When C2H6N4O4PRb [Fdd2] is calculated with r2SCAN+rVV10 (remark: without LO-TO splitting), the highest phonon wavenumber at q = 0 (without LO–TO splitting) is 3562 cm⁻¹.